Calculated properties

WGe (P2$_1$3, No. 198) | GGA-PBEsol | density ρ: 14.03 g/cc | mean nearest-neighbour (NN) spacing: 2.487 Å | unit-cell parameter a: 4.951 Å | average nearest-neighbor distance at the 13-coordinate W site: 2.833 Å